Computed values

We ran r²SCAN+rVV10 on Ba7Al4Bi9 in Pmmn and found that its average Bader volume of Ba is 31.2 Å^3, its average Bader volume of Al is 13.9 Å^3 and its average Bader volume of Bi is 52.2 Å^3.
When PuSe2Cl4 in P-1 is calculated with r²SCAN+rVV10, the average Bader volume of Pu is 18.7 Å^3, the average Bader volume of Se is 30.2 Å^3 and the average Bader volume of Cl is 32.1 Å^3.
When Mg3ScS4 in I4/mmm is calculated with r2SCAN meta-GGA, the average Bader volume of Mg is 5.6 Å^3, the average Bader volume of Sc is 11.1 Å^3 and the average Bader volume of S is 28.5 Å^3.
When Li2USe3 in C2/m is calculated with r2SCAN meta-GGA, the average Bader volume of Li is 4.1 Å^3, the average Bader volume of U is 20.4 Å^3 and the average Bader volume of Se is 36.4 Å^3.
We ran r2SCAN meta-GGA on ScAuGa2 in Cmcm and found that its average Bader volume of Sc is 11.9 Å^3, its average Bader volume of Au is 24.5 Å^3 and its average Bader volume of Ga is 16.9 Å^3.
We ran r2SCAN meta-GGA on CaCO3 (calcium carbonate) in P-1 and found that its average Bader volume of Ca is 11.9 Å^3, its average Bader volume of C is 3.1 Å^3 and its average Bader volume of O is 15.0 Å^3.
We ran r2SCAN meta-GGA on Rb2PaO4 in I4/mmm and found that its average Bader volume of Rb is 26.3 Å^3, its average Bader volume of Pa is 15.2 Å^3 and its average Bader volume of O is 17.0 Å^3.
When Sr2RhZn3Ga4 in P-4m2 is calculated with r2SCAN meta-GGA, the average Bader volume of Sr is 18.8 Å^3, the average Bader volume of Rh is 23.0 Å^3, the average Bader volume of Zn is 18.8 Å^3 and the average Bader volume of Ga is 20.4 Å^3.
We ran r2SCAN meta-GGA on Na3Tl3CoO8 in R-3m and found that its average Bader volume of Na is 8.2 Å^3, its average Bader volume of Tl is 16.7 Å^3, its average Bader volume of Co is 6.9 Å^3 and its average Bader volume of O is 14.5 Å^3.
When Sr(BH4)2 in Pbcn is calculated with r2SCAN meta-GGA, the average Bader volume of Sr is 18.4 Å^3, the average Bader volume of B is 3.8 Å^3 and the average Bader volume of H is 10.5 Å^3.
When NbFe3Ni12 in P4/mmm is calculated with r2SCAN meta-GGA, the average Bader volume of Nb is 11.9 Å^3, the average Bader volume of Fe is 10.2 Å^3 and the average Bader volume of Ni is 11.3 Å^3.
When Ba3Ca2As4 in C2/m is calculated with r²SCAN+rVV10, the average Bader volume of Ba is 29.8 Å^3, the average Bader volume of Ca is 15.3 Å^3 and the average Bader volume of As is 42.6 Å^3.
When Hf2Ni3Zn in P4mm is calculated with r2SCAN meta-GGA, the average Bader volume of Hf is 13.4 Å^3, the average Bader volume of Ni is 15.1 Å^3 and the average Bader volume of Zn is 14.9 Å^3.
When Rb2NbTe2S in P-1 is calculated with r²SCAN+rVV10, the average Bader volume of Rb is 30.5 Å^3, the average Bader volume of Nb is 17.3 Å^3, the average Bader volume of Te is 58.6 Å^3 and the average Bader volume of S is 35.7 Å^3.
When Cs5KI6 in C2/m is calculated with r²SCAN+rVV10, the average Bader volume of Cs is 42.1 Å^3, the average Bader volume of K is 24.7 Å^3 and the average Bader volume of I is 64.2 Å^3.
When SrRu2Ga5 in Immm is calculated with r2SCAN meta-GGA, the average Bader volume of Sr is 19.1 Å^3, the average Bader volume of Ru is 21.3 Å^3 and the average Bader volume of Ga is 17.4 Å^3.